Formula; Space group; System; Method; Remark; Transverse orbital magnetoresistance Δρ/ρ (averaged over three axes, with field times mean free path at 100 T nm) [%]; Transverse orbital magnetoresistance Δρ/ρ (averaged over three axes, with field times mean free path at 1000 T nm) [%]; Longitudinal orbital magnetoresistance Δρ/ρ (averaged over three axes, with field times mean free path at 100 T nm) [%]; Longitudinal orbital magnetoresistance Δρ/ρ (averaged over three axes, with field times mean free path at 1000 T nm) [%]
rock-salt HfN; Fm-3m; r2SCAN structure; LAK + Boltzmann transport with a constant mean free path; not checked against measurements; 0.47; 8.2; 0.27; 2.7
La2PBr2; P-3m1; r2SCAN structure; r2SCAN with spin–orbit coupling + Boltzmann transport with a constant mean free path; "not checked against measurements; without dispersion, so weakly bound layers or chains may lie too far apart"; 0.43; 30; 0.15; 12
orthorhombic Hf3As2; #62; structure optimized with r2SCAN, axes chosen so that a > c > b; LAK + Boltzmann transport with a constant mean free path; not checked against measurements; 2.7; 50; 1.2; 18
tetragonal Y3Ni4B4C3; #139; after r2SCAN structural relaxation; r2SCAN with spin–orbit coupling + Boltzmann transport with a constant mean free path; not checked against measurements; 3.2; 76; 1.2; 17
B2 LuIr; #221; after r2SCAN structural relaxation; PBEsol + Boltzmann transport with a constant mean free path; not checked against measurements; 5.8; 95; 0.41; 2.5
Lu5In3; P63/mcm; r2SCAN structure; r2SCAN with spin–orbit coupling + Boltzmann transport with a constant mean free path; "not checked against measurements; a lower, magnetic state may exist"; 3.9; 96; 1.5; 25
monoclinic Bi9I2; #11; relaxed using the r2SCAN functional, b the shortest axis and c the longest; HSE06 + Boltzmann transport with a constant mean free path; "not checked against measurements; without dispersion, so weakly bound layers or chains may lie too far apart"; 3.8; 99; 2.3; 42
monoclinic Sc2RuSi2; #12; structure optimized with r2SCAN, axes chosen so that a > c > b; LAK + Boltzmann transport with a constant mean free path; not checked against measurements; 1.6; 53; 0.87; 22
cubic LaIn3; #221; after r2SCAN structural relaxation; r2SCAN with spin–orbit coupling + Boltzmann transport with a constant mean free path; not checked against measurements; 2.0; 43; 1.3; 24
tetragonal BaMg2Si2; #139; after r2SCAN structural relaxation; LAK + Boltzmann transport with a constant mean free path; not checked against measurements; 3.4; 120; 1.3; 12
hexagonal LiYGa4; #187; after r2SCAN structural relaxation; r2SCAN + Boltzmann transport with a constant mean free path; not checked against measurements; 2.6; 150; 0.27; 5.6
orthorhombic LuNiGe3; #65; relaxed using the r2SCAN functional, c the shortest axis and b the longest; r2SCAN with spin–orbit coupling + Boltzmann transport with a constant mean free path; not checked against measurements; 2.3; 62; 0.79; 15
rhombohedral dibarium nitride; #166; after r2SCAN structural relaxation; HSE06 + Boltzmann transport with a constant mean free path; "not checked against measurements; without dispersion, so weakly bound layers or chains may lie too far apart"; 0.36; 21; 0.28; 17
orthorhombic hafnium diphosphide; #62; relaxed using the r2SCAN functional, b the shortest axis and c the longest; PBEsol + Boltzmann transport with a constant mean free path; not checked against measurements; 2.7; 100; 1.1; 24
YPt2B; P6222; r2SCAN structure; PBEsol + Boltzmann transport with a constant mean free path; not checked against measurements; 2.3; 85; 0.65; 13
YPd2In; Fm-3m; r2SCAN structure; LAK + Boltzmann transport with a constant mean free path; "not checked against measurements; the lattice has imaginary phonons at 295 K in one or more functionals"; 1.2; 33; 0.48; 11